With r²SCAN+rVV10, we obtain for the reaction [C9H21NO3Si]H* + Ru(EtCp)2 → [C9H21NO3Si]Ru(EtCp)* + EtCpH (Ru(EtCp)2 = bis(ethylcyclopentadienyl)ruthenium) at a full inhibitor layer of (3-aminopropyl)triethoxysilane (bound by APTES → SiC9H22NO3* + H*; 1.7 per nm²), less one molecule per cell, on a-Si3N4 with an areal density of 4.3 per nm² for NH2 and 4.3 per nm² for NH (1.16 nm² periodic slab model) (remark: one patch of a glass that a learned potential made; the slab has a lower form) a net Bader charge of the reacting N atom at the TS of -1.51 e, a net Bader charge of the reacting H atom at the TS of 0.28 e, a net Bader charge of the reacting Ru atom at the TS of 0.79 e and a net Bader charge of the reacting C atom at the TS of -0.13 e.